Simulation summary

We ran ωB97X-D3(BJ) on gaseous GaH2(NEt2)⁻ (doublet, anion of: (diethylamido)dihydridogallium) (remark: the ion is at best metastable) and found that its distance from the gallium centre to a ligand hydrogen atom is 1.620 Å, its Ga–N interatomic distance is 1.944 Å, its hydrogen–gallium–hydrogen angle is 114 °, its min ∠H-Ga-N is 105 ° and its largest hydrogen–gallium–nitrogen bond angle is 111 °.